InGaZnO4 (P2/m), vanadium (V, which isn't a vacancy) on Ga's site, with its cations ordered, net spin 0 μB at charge +2 and 1 μB at charge +1
functional: HSE06
remark: such barriers missed their lab check, and real ones can be far lower
classical capture barrier from the configuration-coordinate curves (electron capture at charge +2): 0.01 eV
Marcus capture barrier (electron capture at charge +2): 0.02 eV
classical capture barrier from the configuration-coordinate curves (hole capture at charge +1): 0.05 eV
Marcus capture barrier (hole capture at charge +1): 0.03 eV

H2S adsorbed on Ge(111), with one H on each top Ge atom, coverage 0.80 per nm², intact
functional: r2SCAN+rVV10
deformation energy of the surface: 0.00 eV
deformation energy of the adsorbate: 0.00 eV
interaction energy of the deformed adsorbate and surface: -0.12 eV
nonlocal dispersion term of the adsorption energy: -0.09 eV
zero-point energy change on adsorption: 0.02 eV
highest harmonic wavenumber of the adsorbate: 2694 cm-1

F on O's site in amorphous In-Ga-Zn oxide (In:Ga:Zn = 1:1:2), mean over sites, Fermi level at the conduction band minimum, against ½F2 and ½O2
functional: DD-PBE0
remark: a learned potential made the glass; not checked against measurements
formation energy (charge +1): -0.24 eV

second transition state in the aqueous cleavage of the Si-O bond of Si(OH)3-OHf(OH)3 (a cluster model of a silicate of Hf) by H3PO4, 3 further explicit waters, etchant at 1 mol/L, associative path; at this point: Si-O breaks
functional: ωB97M-V/SMD//B3LYP-D4
Si-O Wiberg bond order (bond to the leaving group): 0.23
intrinsic atomic orbital charge on the central Si: 1.90 e
intrinsic atomic orbital charge on the leaving O: -0.80 e

free-standing Hf₀.₅Zr₀.₅O₂ slab (parent phase: polar orthorhombic Pca21, orientation: (001), cation layers: 6), polar direction c, Hf/Zr/Hf/Zr plane sequence, per 26 Å² cell the positive face gains 1 Cl⁻ and the negative face an equal number of H⁺
functional: HSE06 on r2SCAN+rVV10 geometries
remark: not checked against measurements; rough, as the bare film leaves this phase
energy change from the bare film (per pair of charges put on the faces, taking up HCl, negative if favorable): -1.045 eV

P at the Σ7 (321)[1̄11] symmetric tilt grain boundary in bcc W, most energetically favourable interstice, solute density of one atom per 0.94 nm²
functional: r2SCAN
remark: this method missed its lab check
segregation energy from a substitutional site in bulk W (negative if bound): -2.62 eV

amorphous GaZnO_x (Ga/Zn = 5/1), Ga atom (neighbours O at 1.85, 1.87, 1.93 and 1.96 Å; nearest metal Ga at 2.85 Å; 2.28 Å from the defect) at an O vacancy holding one H (charge 0; as H on metal; the missing O was bonded to 3 Ga; nearest metals Ga at 1.7 Å, Ga at 2.2 Å, Ga at 2.3 Å, Zn at 3.2 Å and Ga at 3.5 Å)
functional: LAK on r2SCAN geometries
remark: a learned potential made the glass; this form is never the stable one in HSE06
net s spin on the atom (in its PAW sphere): 0.014 electrons
net p spin on the atom (in its PAW sphere): 0.021 electrons
net d spin on the atom (in its PAW sphere): 0.012 electrons

Hf₀.₅Zr₀.₅O₂ with the monoclinic P21/c structure, Gd acceptors on 6.25% of the cation sublattice, O-site vacancies (1.56%) providing charge compensation, in-plane cell vectors of the polar phase's (111) plane scaled by +3% biaxial strain, own orientation of lowest energy, one special quasi-random Hf₁₅Zr₁₅Gd₂O₆₃ cell
functional: PBEsol
remark: not checked against measurements; 4f levels left out
calculated band gap (counting any defect levels): 3.76 eV

gas-phase ligand-exchange reaction SiBr₄ + Si₂H₆ → SiHBr₃ + SiH₃SiH₂Br
functional: PW6B95-D3(BJ)//ωB97X-D3(BJ)
remark: not checked against measurements
reaction enthalpy at 298 K: -4.7 kJ/mol

aqueous cleavage of the Si-O bond of Si(CH3)3-OSi(OH)3 (a cluster model of a silylated oxide or low-k film) by NH3, with 3 extra water molecules treated explicitly, 1 mol L⁻¹ etchant, direct pathway involving no adduct
functional: PBE0-D3(BJ)/SMD//B3LYP-D4
remark: this method missed its lab check
Gibbs energy barrier at 25 °C (largest rise from the reactants or any minimum reached first): 107.6 kJ/mol
log10 of the Eyring rate per bond in s⁻¹ (25 °C, 1 mol/L of etchant): -6.1

clean Ir(111), P atom (bonded to 3 H, and to Ir of the surface) of intact adsorbed PH3, θ = 0.98 nm⁻²
functional: r2SCAN on r2SCAN+rVV10 geometries
remark: at best metastable, as a reacted form is lower
Bader charge of P (ground state): 1.76 e
Bader charge of P (with the core hole, counting its charge): 0.34 e
adsorbate's gain of Bader electrons with the core hole (which overstates the charge transfer): 0.80

MeOH adsorbed on amorphous Si2N2O with 1.7 NH2, 3.4 OH and 3.4 NH per nm², coverage 0.85 per nm², intact
functional: r2SCAN+rVV10
remark: not checked against measurements; one small patch, and a learned potential made the glass; the surface is metastable, as it has a lower form
adsorption energy (negative if bound): -0.96 eV

the reaction MoOF4(g) + 7/4 chd(g) → Mo(s) + 5/3 C6H6(g) + 1/2 CO2(g) + 4 HF(g), chd: 1,3-cyclohexadiene
functional: RPBE//rev-vdW-DF2
remark: this method missed its lab check, putting depositions too far uphill
electronic reaction energy: 1.23 eV
reaction free energy with each gas at 1 bar (200 °C): -1.02 eV
reaction free energy with each gas at 1 bar (300 °C): -1.46 eV
reaction free energy with each gas at 1 bar (400 °C): -1.90 eV

clean, distorted cubic TaN(100) surface, Si atom (bonded to N and 3 C; one of 2 alike) of intact adsorbed SiMe3(NHSiMe3), θ = 0.65 nm⁻²
functional: r2SCAN ΔSCF on r2SCAN+rVV10 geometries
remark: its lab check passed, but had no case like this; the thin slab distorts; the surface is metastable, as it has a lower form; the slab is probably too thin, so it may be 0.4 eV off; at best metastable, as a reacted form is lower; the hole is probably overscreened in this small cell
core-level Si 2p3/2 binding energy (from the Fermi level, calibrated to one measured line): 102.52 eV

H₂O₂-induced oxidation in water of the In–N linkage in an InCl₂(H₂O)–NH₂ cluster representing InN, 3 extra explicit H2O, [etchant] = 1 M, multistep oxidation pathway
functional: LC-ωPBE-D3(BJ)/SMD//B3LYP-D4
remark: this method missed its lab check; includes the metal's uptake of water; the metal may hold too few waters
Gibbs energy of the reactant complex relative to the separated reactants (25 °C): 6.5 kJ/mol
Gibbs energy of the intermediate relative to the separated reactants (with the bond whole and a new group other than water on the metal, 25 °C): -0.5 kJ/mol
Gibbs energy of the second transition state relative to the separated reactants (In-O forms, N-O forms, In-N breaks and O-O breaks, 25 °C): 163.8 kJ/mol
Gibbs energy of the product complex relative to the separated reactants (25 °C): -82.0 kJ/mol

gaseous NbF5, name: niobium pentafluoride
functional: binary-encounter-Bethe (BEB) theory on Hartree-Fock orbitals with an ωB97M-V threshold
remark: not checked against measurements; Hartree-Fock's electronic state may differ from DFT's
total electron-impact ionization cross section at 500 eV: 5.10 Å²
total electron-impact ionization cross section at 1000 eV: 3.29 Å²

a-Si₃N₄ slab terminated by NH₂ (4.3 nm⁻²) and NH (4.3 nm⁻²), reaction [C5H7O2]* + HfCpCl3 → Cl* + [C5H7O2]Hf(C5H5)Cl2 (HfCpCl3 = trichloro(cyclopentadienyl)hafnium) at a full inhibitor layer of acetylacetone (enol) (bound by Hacac + NH2* → C5H7O2* + NH3; 3.4 per nm²), less one molecule per cell,, 1.16 nm² periodic slab, gas held at 10 Pa
functional: transition-state theory on optB88-vdW//r2SCAN+rVV10
remark: not checked against measurements; its edge-sharing tetrahedra may be unusually reactive; one patch of a glass that a learned potential made; the slab has a lower form; with estimated vibrations
log10 of the net rate per site in s⁻¹, ignoring competing reactions (150 °C): -17.7
log10 of the net rate per site in s⁻¹, ignoring competing reactions (250 °C): -15.1
log10 of the net rate per site in s⁻¹, ignoring competing reactions (350 °C): -13.2

gas-phase dissociative ionization e⁻ + CoCp(N2) → Co(N2) + Cp⁺ + 2 e⁻
functional: B2GP-PLYP-D3(BJ)//ωB97X-D3(BJ)
remark: not checked against measurements; a ground state's spin is unsure
thermochemical threshold energy at 0 K: 12.10 eV

InAg₂Y (Fm3̄m)
functional: r2SCAN + Boltzmann transport with electron-phonon scattering
remark: this method missed its lab check on Hall coefficients for a constant mean free path; may not be converged
ordinary weak-field Hall coefficient at 295 K (negative if electron-like): 0.089 ×10⁻¹⁰ m³/C
phonon-limited Hall mobility at 295 K: 0.43 cm²/(V s)

second transition state of Ge-O bond rupture in the wet etching of GeO₂ by aqueous OH⁻ (cluster model GeCl₂(OH)-OGeH₃), 3 further explicit waters, etchant at 1 mol/L, associative path; at this point: Ge-O forms
functional: B3LYP-D4/C-PCM
Ge-O distance (bond to the leaving group): 1.826 Å
magnitude of the imaginary frequency: 88 cm-1
Ge-O distance (forming bond): 2.623 Å
angle between the forming bond and the bond to the leaving group: 83 degrees

In-Y co-doped wurtzite AlN with 12.5% In and 12.5% Y on the cation sites, zero stress, one Al₃₆In₆Y₆N₄₈ special quasirandom structure (SQS)
functional: HSE06
static permittivity perpendicular to c (at fixed strain): 9.12
static permittivity along c (at fixed strain): 11.26

one Ru atom on free-standing pristine monolayer h-BN
functional: rev-vdW-DF2 on r2SCAN+rVV10 geometries
remark: the same calculation in r2SCAN+rVV10 missed its lab check
binding energy (at its deepest site, against the free atom, positive if bound): 1.15 eV

gas-phase ion-pair formation e⁻ + Co(C2Me2)(CO)(NO) → Co(C2Me2)(CO)⁺ + NO⁻ + e⁻, C2Me2: 2-butyne
functional: r2SCAN-D4//ωB97X-D3(BJ)
remark: not checked against measurements
thermochemical threshold energy at 0 K: 9.02 eV

hydrogen interstitial (H_i) in a-In-Ga-Zn-O with In:Ga:Zn = 1:3:6, avg. over sites
functional: DD-PBE0
remark: a learned potential made the glass; not checked against measurements; leaves out levels buried in the valence band, so may be too shallow; some of its traps are shallow in r2SCAN, and may ionise in a larger cell
filled Kohn-Sham defect level relative to the conduction band minimum (charge -1, as a hydroxyl beside two trapped electrons): -2.01 eV

Mo(110)/a-Al₂O₃/Mo(110) (+6.2 O/nm²), Mg on Al's site (2.5 Å into the amorphous Al2O3 from the electrode's outer plane; nearest its centre are Mg at 0.0 Å, O at 1.9 Å and O at 2.0 Å) in a stack
functional: PBEsol on r2SCAN geometries
remark: atoms' shifts narrowly missed their lab check; one small model of the interface; the stack has a lower, rebuilt form
initial-state O 1s binding-energy shift caused by the defect (one atom 1.9 Å from the defect's centre): -0.87 eV
initial-state O 1s binding-energy shift caused by the defect (one atom 2.0 Å from the defect's centre, the 3rd highest in value of 3 sorts there): -0.80 eV
initial-state O 1s binding-energy shift caused by the defect (one atom 2.0 Å from the defect's centre, the 2nd highest in value of 3 sorts there): -0.58 eV
initial-state O 1s binding-energy shift caused by the defect (one atom 2.0 Å from the defect's centre, the highest in value of 3 sorts there): -0.18 eV
initial-state O 1s binding-energy shift caused by the defect (one atom 2.3 Å from the defect's centre): -0.10 eV
initial-state Al 2p binding-energy shift caused by the defect (one atom 2.8 Å from the defect's centre): -0.48 eV

antimony-doped P6₃mc ZnO with 1.39% substitution on the zinc sublattice (5.9×10²⁰ dopant atoms/cm³), neutral impurities periodically arranged on sites of 3m symmetry, undoped crystal's r2SCAN cell dimensions, no spin-orbit interaction
functional: r2SCAN
remark: the same calculation in HSE06 missed its lab check; another form is close in energy, and other methods may prefer it
calculated change in the band gap on doping (between the host-like band edges): 0.327 eV

Pca2₁ HfO₂ with 6.25% Ti on the cation sites, film orientation (111), biaxial strain -1%, alloy model: one Hf₃₀Ti₂O₆₄ SQS, domain state: single, tensor axes: 1 = long axis, 3 = P direction from the fluorite reference
functional: r2SCAN
remark: not checked against measurements
elastic constant C44: 96 GPa
elastic constant C55: 94 GPa
elastic constant C66: 139 GPa

breakup of the free negative ion SiCl₂(OSiH₃)⁻ into SiCl(OSiH₃) and Cl⁻ fragments
functional: ωB97M-V//ωB97X-D3(BJ)
remark: not checked against measurements
dissociation energy at 0 K: 1.85 eV

aluminium nitride, interstitial Mg atom (Mgᵢ), q = +2, defect density 1×10²⁰ cm⁻³, without phonon-carrier scattering
functional: HSE06 (partly with r2SCAN force constants) + T-matrix and Boltzmann transport
remark: the same calculation in r2SCAN missed its lab check on dopants that give free carriers; the defect's scattering is probably a little low
lattice thermal conductivity at 300 K (perpendicular to c): 191 W/(m K)
lattice thermal conductivity at 300 K (along c): 168 W/(m K)

SiOCH, modeled as methylated amorphous SiO₂ with 2.8 Si-CH₃ and 1.4 OH per nm², reaction [CHO2]* + Ru(EtCp)2 → EtCp* + [CHO2]Ru(EtCp) (Ru(EtCp)2 = bis(ethylcyclopentadienyl)ruthenium) at a full inhibitor layer of HCOOH (bound by HCOOH + OH* → CHO2* + H2O; 1.4 per nm²), 1.45 nm² periodic slab, gas held at 10 Pa
functional: transition-state theory on ωB97M-V//r2SCAN+rVV10
remark: not checked against measurements; from a constrained structure, not a true saddle; one patch of a glass that a learned potential made; the slab may have a lower form; with estimated vibrations
Arrhenius activation energy of the reaction from the adsorbed state (250 °C): 3.57 eV
log10 of the rate constant of the reaction from the adsorbed state in s⁻¹ (250 °C): -21.2
log10 of the reverse rate constant in s⁻¹ (250 °C): 3.2
log10 of the reaction probability per collision (250 °C): -33.2

thermal ALD of RhAl on Al/Rh-terminated RhAl(110) from [RhCl(CO)2]2, then AlH3(N(CH3)3), doses: 10 Pa for 2 s then 100 Pa for 10 s, with 5 s purges
functional: a mean-field microkinetic model on optB88-vdW//rev-vdW-DF2 (worse than guessing on published processes)
remark: this model missed its lab check; growth from the precursor alone may be false; the model has no sink for the precursor's carbon, so any that stays limits growth; growth, off the film's composition, with solid C favoured; the co-reactant alone keeps depositing its own metal; the cycles swing, perhaps falsely, and their mean is taken
net Al growth per cycle (100 °C): 31 atoms/nm²
net Rh growth per cycle (100 °C): 3.6 atoms/nm²

gas-phase dissociative ionization e⁻ + Sn(vinyl)4 → Sn(vinyl)3 + C2H3⁺ + 2 e⁻
functional: r2SCAN-D4//ωB97X-D3(BJ)
remark: not checked against measurements
thermochemical threshold energy at 0 K: 11.67 eV